First-principles data

According to r²SCAN, NdRhSn (space group P-62m) has a wavelength of the reflectance dip of 440 nm and a minimum reflectance of the dip of 45 %. At the r²SCAN level, Y2Zn2Te (space group R-3m) shows a CIE L* of 62, an a* of 7, a CIE 1976 b* coordinate of -3 and a C* value in CIELAB color space of 7.